First-principles data

crystal, symmetry, case, functional, result, experimental value
CuGa3P2Se2, P-4m2, -, r2SCAN with independent particles and HSE06's gap, polarization anisotropy of the absorption onset 0.30 eV; ion-clamped dielectric constant within the independent-particle approximation (IPA) 8.31; maximum theoretical power conversion efficiency (PCE) of a solar absorber layer 500 nm thick 26.2 %; optical absorption coefficient α at 589 nm 3.05 per μm, -
SnWO4, Pnna, "gap: own, wavelength: 589, thickness: 500", r2SCAN with independent particles and r2SCANh's gap, polarization anisotropy of the absorption onset 0.54 eV; optical absorption coefficient α at 589 nm 0.00 per μm; maximum theoretical power conversion efficiency (PCE) of a solar absorber layer 500 nm thick 13.3 %; ion-clamped dielectric constant within the independent-particle approximation (IPA) 6.17, -
ordered CuGaTe1.5S0.5, C2, "gap: own, wavelength: 589, thickness: 500", r2SCAN with independent particles and HSEsol's gap, polarization anisotropy of the absorption onset 0.14 eV; optical absorption coefficient α at 589 nm 5.18 per μm; maximum theoretical power conversion efficiency (PCE) of a solar absorber layer 500 nm thick 28.0 %; ion-clamped dielectric constant within the independent-particle approximation (IPA) 9.30, -
Ca2BiO2(AsO4), Cmc21, "gap: own, wavelength: 589, thickness: 500", r2SCAN with independent particles and r2SCAN's gap, polarization anisotropy of the absorption onset 0.87 eV; optical absorption coefficient α at 589 nm 0.00 per μm; maximum theoretical power conversion efficiency (PCE) of a solar absorber layer 500 nm thick 0.1 %; ion-clamped dielectric constant within the independent-particle approximation (IPA) 3.82; Abbe value 24.8, -
CuNiMnO4, P4322, -, r2SCAN+U with independent particles and r2SCAN+U's gap, polarization anisotropy of the absorption onset 0.13 eV; ion-clamped dielectric constant within the independent-particle approximation (IPA) 8.66; optical absorption coefficient α at 589 nm 12.04 per μm; maximum theoretical power conversion efficiency (PCE) of a solar absorber layer 30 nm thick 4.72 %, -
Ga2TeSe2, I41md, -, r2SCAN with independent particles and HSE06's gap, polarization anisotropy of the absorption onset 0.05 eV; ion-clamped dielectric constant within the independent-particle approximation (IPA) 6.63; maximum theoretical power conversion efficiency (PCE) of a solar absorber layer 500 nm thick 6.5 %; optical absorption coefficient α at 589 nm 0.00 per μm, -
CuMnO2, C2/m, "gap: HSE06, wavelength: 589, thickness: 100", r2SCAN+U with independent particles and HSE06's gap, polarization anisotropy of the absorption onset 0.13 eV; optical absorption coefficient α at 589 nm 0.00 per μm; maximum theoretical power conversion efficiency (PCE) of a solar absorber layer 100 nm thick 8.4 %; ion-clamped dielectric constant within the independent-particle approximation (IPA) 5.76, -
InP (indium(III) phosphide), -, -, r2SCAN+rVV10 with independent particles and HSE06's gap, polarization anisotropy of the absorption onset 0.00 eV; ion-clamped dielectric constant within the independent-particle approximation (IPA) 9.13; optical absorption coefficient α at 589 nm 4.82 per μm, "electronic permittivity = 9.61 (zincblende, from oscillator fit, infrared reflectance)"
K2Sb4S7, C2/c, -, r2SCAN with independent particles and HSE06's gap, polarization anisotropy of the absorption onset 0.19 eV; ion-clamped dielectric constant within the independent-particle approximation (IPA) 7.42; maximum theoretical power conversion efficiency (PCE) of a solar absorber layer 500 nm thick 14.1 %; optical absorption coefficient α at 589 nm 0.12 per μm, -
PbSb2O6-type calcium metaantimonate, P-31m, "gap: G0W0, wavelength: 589, thickness: 500", r2SCAN with independent particles and G0W0's gap, polarization anisotropy of the absorption onset 0.08 eV; optical absorption coefficient α at 589 nm 0.00 per μm; maximum theoretical power conversion efficiency (PCE) of a solar absorber layer 500 nm thick 0.0 %; ion-clamped dielectric constant within the independent-particle approximation (IPA) 3.10; Abbe value 60.4, -
CuAu-ordered In0.5Al0.5As, P-4m2, -, r2SCAN with independent particles and HSE06's gap, polarization anisotropy of the absorption onset 0.30 eV; ion-clamped dielectric constant within the independent-particle approximation (IPA) 9.15; maximum theoretical power conversion efficiency (PCE) of a solar absorber layer 500 nm thick 25.3 %; optical absorption coefficient α at 589 nm 2.99 per μm, -
Ni2InSbO6, R3, "gap: HSE06, wavelength: 589, thickness: 500", r2SCAN+U with independent particles and HSE06's gap, polarization anisotropy of the absorption onset 0.10 eV; optical absorption coefficient α at 589 nm 0.00 per μm; maximum theoretical power conversion efficiency (PCE) of a solar absorber layer 500 nm thick 1.7 %; ion-clamped dielectric constant within the independent-particle approximation (IPA) 4.14; Abbe value 25.6, -
Sr2CdP2, Cmc21, -, r2SCAN with independent particles and HSE06's gap, polarization anisotropy of the absorption onset 0.36 eV; ion-clamped dielectric constant within the independent-particle approximation (IPA) 8.01, -
Cu2ZnGeSe2S2, Pmn21, "gap: HSE06, wavelength: 589, thickness: 500", r2SCAN with independent particles and HSE06's gap, polarization anisotropy of the absorption onset 0.23 eV; optical absorption coefficient α at 589 nm 4.65 per μm; maximum theoretical power conversion efficiency (PCE) of a solar absorber layer 500 nm thick 27.3 %; ion-clamped dielectric constant within the independent-particle approximation (IPA) 7.42, -
jeppeite (potassium hexatitanate), -, "gap: HSE06, wavelength: 589, thickness: 500", r2SCAN with independent particles and HSE06's gap, polarization anisotropy of the absorption onset 0.00 eV; optical absorption coefficient α at 589 nm 0.00 per μm; maximum theoretical power conversion efficiency (PCE) of a solar absorber layer 500 nm thick 0.0 %; ion-clamped dielectric constant within the independent-particle approximation (IPA) 4.41; Abbe value 23.3, -
TiV2O4, P-1, -, r2SCAN+U with independent particles and r2SCAN+U's gap, polarization anisotropy of the absorption onset 1.16 eV; ion-clamped dielectric constant within the independent-particle approximation (IPA) 9.09; optical absorption coefficient α at 589 nm 9.80 per μm; maximum theoretical power conversion efficiency (PCE) of a solar absorber layer 50 nm thick 12.6 %, -
CaSn4Te5, I4/mmm, -, r2SCAN+rVV10 with independent particles and HSE06's gap, polarization anisotropy of the absorption onset 0.20 eV; ion-clamped dielectric constant within the independent-particle approximation (IPA) 33.20; maximum theoretical power conversion efficiency (PCE) of a solar absorber layer 500 nm thick 15.4 %; optical absorption coefficient α at 589 nm 94.97 per μm, -
Zn3(AsO4)2 (zinc orthoarsenate), P21/c, "gap: HSE06, wavelength: 589, thickness: 500", r2SCAN with independent particles and HSE06's gap, polarization anisotropy of the absorption onset 0.22 eV; optical absorption coefficient α at 589 nm 0.00 per μm; maximum theoretical power conversion efficiency (PCE) of a solar absorber layer 500 nm thick 0.0 %; ion-clamped dielectric constant within the independent-particle approximation (IPA) 2.97; Abbe value 45.5, -
Ag2BeSiTe4, I-4, "gap: HSE06, wavelength: 589, thickness: 500", r2SCAN with independent particles and HSE06's gap, polarization anisotropy of the absorption onset 0.20 eV; optical absorption coefficient α at 589 nm 0.75 per μm; maximum theoretical power conversion efficiency (PCE) of a solar absorber layer 500 nm thick 16.8 %; ion-clamped dielectric constant within the independent-particle approximation (IPA) 8.55, -
AsIO5, Cc, "gap: HSE06, wavelength: 589, thickness: 500", r2SCAN with independent particles and HSE06's gap, polarization anisotropy of the absorption onset 0.25 eV; optical absorption coefficient α at 589 nm 0.00 per μm; maximum theoretical power conversion efficiency (PCE) of a solar absorber layer 500 nm thick 0.0 %; ion-clamped dielectric constant within the independent-particle approximation (IPA) 3.84; Abbe value 19.9, -
Cd5TeS4, I-4m2, -, r2SCAN with independent particles and HSE06's gap, polarization anisotropy of the absorption onset 0.41 eV; ion-clamped dielectric constant within the independent-particle approximation (IPA) 5.78; maximum theoretical power conversion efficiency (PCE) of a solar absorber layer 500 nm thick 26.7 %; optical absorption coefficient α at 589 nm 3.35 per μm, -
Y3InSe6, Cmc21, -, r2SCAN with independent particles and HSE06's gap, polarization anisotropy of the absorption onset 0.18 eV; ion-clamped dielectric constant within the independent-particle approximation (IPA) 6.91; maximum theoretical power conversion efficiency (PCE) of a solar absorber layer 500 nm thick 8.6 %; optical absorption coefficient α at 589 nm 0.00 per μm, -
chalcostibite copper antimony disulphide, Pnma, -, r2SCAN+rVV10 with independent particles and HSE06's gap, polarization anisotropy of the absorption onset 0.09 eV; ion-clamped dielectric constant within the independent-particle approximation (IPA) 11.21; optical absorption coefficient α at 589 nm 7.42 per μm, -
rutile SnO2, P42/mnm, "gap: G0W0, wavelength: 589, thickness: 500", r2SCAN with independent particles and G0W0's gap, polarization anisotropy of the absorption onset 0.65 eV; optical absorption coefficient α at 589 nm 0.00 per μm; maximum theoretical power conversion efficiency (PCE) of a solar absorber layer 500 nm thick 0.0 %; ion-clamped dielectric constant within the independent-particle approximation (IPA) 3.63; Abbe value 38.0, electronic permittivity = 4 (rutile)